orthorhombic SrAg2GaSn [Imm2, No. 44]; PET-OMAD-S (machine-learned potential); compression modulus 57 GPa
wurtzite GaN, +1% biaxial strain in the (10-10) plane; GAM; energy relative to the unstrained structure 2.328 meV atom⁻¹; average in-plane stress (σxx + σyy)/2 (tensile > 0) 3.260 GPa